First-principles data

formula  symmetry  functional  result
In12Bi3Sb  P4/mmm  r²SCAN+rVV10  mean Bader charge on indium atoms 0.12 e; mean Bader charge on bismuth atoms -0.29 e; mean Bader charge on antimony atoms -0.52 e
monoclinic Ba4Te3F2  C2/m  r²SCAN+rVV10  electron effective mass for density of states calculations 0.57 m0; effective conduction band density of states (300 K) 1.1e+19 per cm³; splitting between the lowest and second-lowest conduction bands 0.91 eV; mh* 0.92 m0; density-of-states mass md* for holes 2.5 m0; hole effective density of states (Nv) at 300 K 1e+20 per cm³
rhombohedral LaFeCo2  R-3m  r2SCAN  density of states at the Fermi level 0.60 per eV per atom
trigonal PbCdTeO6  P-31c  r2SCAN  dNN(Te–O) 1.94 Å; dNN(Pb–O) 2.17 Å; dNN(Cd–O) 2.34 Å